Calculated properties

rhombohedral As1 Ga5 In1 N1 P4 [R3, no. 146] by HSE06 => volume 19.8 Å³/atom